Calculated properties

Within DFT-PBEsol, ordered Sn0.25Ge0.25Si0.5O2 in P-1 is found to have an electron effective mass of 0.31 m_0.

Within DFT-r2SCAN, WSiGe in Pmmn is found to have an electronic density of states near the Fermi level (within about 0.4 eV) of 0.180 states/eV per atom.

Within rev-vdW-DF2, a sheet of WMoTe4 in Pmn21 (1 layer) is found to have an electronic density of states near the Fermi level (within about 0.2 eV) of 0.180 states/eV per atom.

Bi2Sb2As3Br3 in Cm was studied in PBE+D3(BJ), where its avg. interlayer spacing equals 9.178 Å.

Within DFT (LDA), ordered In0.5Al0.5GaO3 in R3 is found to have a formation energy per atom of -2.45 eV/atom.

A tellurium-for-arsenic substitution (Te_As) in ordered AlP0.75As0.25 in Amm2 (biaxial ε_∥ = -1.2% on (001), doping level 1/4) was studied in revTPSS, where its theoretical largest energy gap near the Fermi level equals 1.043 eV and its theoretical E_gap (HOMO-LUMO) equals 0.000 eV.

Within PBE+D3(BJ), an isolated sheet of gallium(II) sulfide in R3m (layer number N = 1) is found to have a cleaving energy of 0.30 J/m2.

an o-hafnium dioxide(100) slab in Pca21 (slab thickness = 5.2 Å) was studied in optB86b-vdW (remark: doubtful: it includes the strain energy of another functional's geometry), where its surface energy γ equals 1.60 J/m2.

Within DFT-HSE06, an isolated sheet of ε-gallium(II) telluride (layer count 3) is found to have an E_vac − E_VBM of 4.99 eV. As measured, GaTe (C2/m) has an ionisation energy of 4.95 eV.

Within HSE06@PBE, an ordered Ga0.2Al0.8P(100) slab in I-4 (slab thickness = 17.3 Å) is found to have an electron affinity χ of 4.46 eV.

a MgBeO2(11-20) slab in P3m1 (slab thickness = 7.6 Å) was studied in DFT-PBEsol (remark: doubtful: it includes the strain energy of another functional's geometry), where its surface energy γ equals 1.02 J/m2.

Within DFT-r2SCAN, Ba substituting for Cs in rock-salt CsCl in Fm-3m (1 in 16) is found to have a substitution energy of 0.77 eV.

Within DFT-PBE, an ordered Ta0.5Nb0.5P(010) slab in Imm2 (slab thickness = 6.7 Å) is found to have an E_vac − E_F of 4.75 eV.

A neutral selenium-site vacancy (V_Se) (next to 2 Bi and 4 Sb) in a sheet of BiSb3Se2Te4 (20-atom supercell, referenced to the pure elements) was studied in DFT-r2SCAN (remark: doubtful: it includes the strain energy of another functional's geometry), where its ΔE_f equals 1.95 eV.

a magnesium metasilicate(100) slab in C2/m (slab thickness = 10.3 Å) was studied in DFT-PBEsol, where its electron affinity χ equals 3.34 eV.

Within DFT-PBEsol, the (110) surface of B11 ZrAg in P4/nmm (4.9 Å film) is found to have an E_vac − E_F of 4.11 eV.

Within DFT-PBEsol, a neutral oxygen-site vacancy (V_O) (site 2 of 3) in Fe2TiBa3O9 in P-3m1 (30-atom host supercell) is found to have an average outward displacement of the defect's nearest neighbors of 0.199 Å and a largest host-atom relaxation distance of 0.224 Å.

The (11-20) surface of Cd2ZnTe3 in P3m1 (9.1 Å film) was studied in AM05 (remark: doubtful: it includes the strain energy of another functional's geometry), where its surface energy γ equals 0.22 J/m2.

a TiGe2O6(001) slab in C2 (slab thickness = 5.8 Å) was studied in DFT-HSE06, where its theoretical minimum direct band gap equals 4.200 eV.

Within DFT-PBE, a lanthanum tantalate(010) slab in Cmc21 (slab thickness = 7.5 Å) is found to have an electron affinity χ of 3.02 eV.

Within r²SCAN+D3(BJ), an isolated sheet of antimonselite (antimony(III) selenide) (layer count 2) is found to have an electron affinity χ of 4.23 eV. Experiment gives Sb2Se3 (Pnma) an electron affinity of 4.15 eV.

a wurtzite magnesium telluride(11-20) slab in P63mc (slab thickness = 11.5 Å) was studied in DFT-HSE06, where its theoretical energy gap equals 3.44 eV. Experiment gives bulk MgTe (β, wurtzite, P63mc) a band gap of 3.49 eV (direct).

ordered Zn0.5Cd0.5Ga2O4 in F-43m was studied in DFT-PBEsol (remark: doubtful), where its orientationally averaged effective hole mass (harmonic average) equals 2.071 m_0.

Within DFT (LDA), a (110) thin film of boron phosphide (approximately 11 Å thick, with Sb on the outermost P sites) is found to have an E_vac − E_F of 4.29 eV.

a Pd2LaGe2(100) slab in I4/mmm (slab thickness = 4.4 Å) was studied in DFT-r2SCAN (remark: doubtful: it includes the strain energy of another functional's geometry), where its surface energy γ equals 1.21 J/m2.

A sheet of 1T-HfSe2 in P-3m1 (3 layers) was studied in DFT-PBEsol, where its electron effective mass equals 0.32 m_0.

Within DFT-r2SCAN, rutile-type ruthenium oxide is found to have an electronic density of states near the Fermi level (within about 0.4 eV) of 0.562 states/eV per atom.

a bismuth antimonide(11-20) slab in R3m (slab thickness = 11.2 Å) was studied in rSCAN (remark: doubtful: it includes the strain energy of another functional's geometry), where its surface energy γ equals 0.42 J/m2.

Within DFT-PBE, Si substituting for P in rock-salt InP in Fm-3m (1 in 16) (remark: doubtful: it includes the strain energy of another functional's geometry) is found to have a substitution energy of 0.98 eV.

A neutral S interstitial in YPbPS in P4/mmm (32-atom cell, from the pure elements) was studied in PET-OMAD-S (machine-learned potential), where its ΔE_f equals 0.98 eV.

Within DFT-PBE, a FeCo(110) slab in Pm-3m (slab thickness = 3.9 Å) (remark: doubtful: the cells may differ in a second way, such as a distortion that only some of them made, so their differences needn't come from the stated change) is found to have an electronic density of states near the Fermi level (within about 0.2 eV) of 3.167 states/eV per atom.

a trigonal tellurium(0001) slab (slab thickness = 10.0 Å) was studied in DFT-r2SCAN, where its surface energy γ equals 0.38 J/m2.